Compound; Symmetry; Case; Theory; Result
NiCoHf; I4mm, No. 107; partner: Ru(0001), face: (1 1 0); r2SCAN meta-GGA; "work of adhesion to Ru(0001) by r2SCAN 4.40 J/m²; wetting ratio with Ru(0001) by r2SCAN 0.78; energy of the interface with Ru(0001) by r2SCAN 0.35 J/m²"
dinickel boride; I4/mcm, No. 140; partner: Ru(0001); r2SCAN meta-GGA; "work of adhesion to Ru(0001) by r2SCAN 3.99 J/m²; wetting ratio with Ru(0001) by r2SCAN 0.71; energy of the interface with Ru(0001) by r2SCAN 1.33 J/m²"
BeNi4Zr; P6/mmm, No. 191; partner: Ru(0001); r2SCAN meta-GGA; "work of adhesion to Ru(0001) by r2SCAN 4.95 J/m²; wetting ratio with Ru(0001) by r2SCAN 0.88"